Crystal & Space group & System & Functional & Remark & Activation energy for vacancy-mediated diffusion at equilibrium, referenced to the most stable site [eV] \\
\hline
wolfram & Pm-3n, No. 223 & dissolved Cr & r²SCAN & this method missed its lab check on differences between solutes & 6.62 \\
hafnium metal & P6_3/mmc, No. 194 & dissolved In & RPBE on r2SCAN geometries & the same calculation in r2SCAN missed its lab check on differences between solutes & 3.05 \\